NbRh2Al [P4/mmm], (110) surface, 6.1 Å film / LDA / D(E) averaged from about 0.2 eV below to about 0.2 eV above E_F: 0.678 states/eV per atom
tetragonal Ga2CuPdCa [I-4m2, no. 119] / PBEsol / D(E) averaged from about 0.2 eV below to about 0.2 eV above E_F: 0.459 states/eV per atom / polycrystalline shear modulus in the Voigt-Reuss-Hill approximation: 14.61 GPa / polycrystalline Young's modulus (Hill): 41.24 GPa / C11: 108.7 GPa / C12: 43.07 GPa / C13: 84.40 GPa
ZrNbNiP [P21/m], (010) surface, 8.9 Å film / r2SCAN / D(E) averaged from about 0.2 eV below to about 0.2 eV above E_F: 0.906 states/eV per atom
trigonal GeSi5C2 [P3m1, no. 156] / mBEEF / D(E) averaged from about 0.2 eV below to about 0.2 eV above E_F: 0.158 states/eV per atom